Computed values

compound	system	theory	remark	removal energy at the easiest site found, with any ligands taken from the surface [eV]
GaAs(110) slab, initially bare, with H surface coverage of 3.0 atoms per square nanometre	removal of one surface atom as AsH3(g), 1.35 nm² cell	RPBE//r2SCAN+rVV10	not checked against measurements; an upper bound	1.35
initially bare ZrN(100), after adsorbing 14.3 Cl per nm²	removal of one surface atom as ZrCl4(g), 0.84 nm² cell	RPBE//r2SCAN+rVV10	not checked against measurements; a rebuilt layer, which a real surface needn't reach; an upper bound; its electronic state is in doubt; the slab may be too thin; this coverage is unstable against its neighbours, or a lower structure was missed	-0.33
bare 2×2-reconstructed Si(111) containing adatoms and rest atoms, following bromine adsorption to 15.6 × 10¹⁴ cm⁻²	removal of one surface atom as SiBr4(g), 1.53 nm² cell	HSE06//r2SCAN+rVV10	not checked against measurements; a rebuilt layer, which a real surface needn't reach; an upper bound	0.08
initially bare 4H-SiC(112̄0) after adsorption of 11.2 HCl per nm²	removal of one surface atom as CCl4(g), 1.07 nm² cell	r2SCAN+rVV10	not checked against measurements; a rebuilt layer, which a real surface needn't reach; an upper bound	8.92
mono-H-terminated Ge(100)-(2×1) (one H bonded to each dimer atom) following adsorption of 2.3 HCl per nm²	removal of one surface atom as GeH2(g), 1.28 nm² cell	rev-vdW-DF2//r2SCAN+rVV10	not checked against measurements; a rebuilt layer, which a real surface needn't reach; an upper bound	2.40
initially bare Ir(100), after adsorbing 10.2 Br per nm²	removal of one surface atom as IrBr3(g), 1.18 nm² cell	r2SCAN+rVV10	not checked against measurements; an upper bound	3.42
GaN(10-10), with one OH on each top Ga and one H on each top N, after adsorbing 6.1 HF per nm²	removal of one surface atom as GaF3(g), 0.99 nm² cell	r2SCAN+rVV10	not checked against measurements; a rebuilt layer, which a real surface needn't reach; an upper bound	6.41
rearranged OH-bearing amorphous InGaZnO₄ surface at an adsorbed HCl coverage of 5.2 nm⁻²	removal of one surface atom as GaCl3(g), 1.16 nm² cell	HSE06//r2SCAN+rVV10	not checked against measurements; a rebuilt layer, which a real surface needn't reach; an upper bound; one patch of a glass that a learned potential made	3.50
diamond(100)-(2×1), with one H on each dimer atom, after replacing 11.9 H per nm² by F	removal of one surface atom as CF2(g), 1.01 nm² cell	rev-vdW-DF2//r2SCAN+rVV10	not checked against measurements; an upper bound	7.83
pristine hexagonal-phase La₂O₃(0001) slab after HCl adsorption at 7.5 per nm²	removal of one surface atom as LaCl3(g), 1.20 nm² cell	r2SCAN+rVV10	not checked against measurements; a rebuilt layer, which a real surface needn't reach; an upper bound	7.10
initially bare anatase TiO2(001), after replacing 5.5 O per nm² by 2 Br each	removal of one surface atom as TiBr4(g), 1.28 nm² cell	rev-vdW-DF2//r2SCAN+rVV10	not checked against measurements; a rebuilt layer, which a real surface needn't reach; an upper bound; the starting surface has a lower form	0.39
O-adsorbed Au(111) (θ = 6.9 O/nm², initially adsorbate-free surface)	removal of one surface atom as AuO(g), 0.87 nm² cell	rev-vdW-DF2//r2SCAN+rVV10	not checked against measurements; a rebuilt layer, which a real surface needn't reach; an upper bound	4.27
F-adsorbed Rh(111) (θ = 16.1 F/nm², initially adsorbate-free surface)	removal of one surface atom as RhF3(g), 0.75 nm² cell	rev-vdW-DF2//r2SCAN+rVV10	not checked against measurements; a rebuilt layer, which a real surface needn't reach; an upper bound; r2SCAN+rVV10's magnetism here may be an artefact	3.47
initially bare Nb(110), after adsorbing 9.8 I per nm²	removal of one surface atom as NbI3(g), 0.92 nm² cell	RPBE//r2SCAN+rVV10	not checked against measurements; a rebuilt layer, which a real surface needn't reach; an upper bound	0.72
hydroxylated α-Al₂O₃(0001) with 15.3 bridging OH/nm², after adsorption of 2.9 HCl/nm²	removal of one surface atom as AlCl3(g), 1.37 nm² cell	HSE06//r2SCAN+rVV10	not checked against measurements; an upper bound	3.34
Br-adsorbed Pd(111) (θ = 3.8 Br/nm², initially adsorbate-free surface)	removal of one surface atom as Pd(g), 0.79 nm² cell	rev-vdW-DF2//r2SCAN+rVV10	not checked against measurements; an upper bound; its electronic state is in doubt; r2SCAN+rVV10's magnetism here may be an artefact	4.75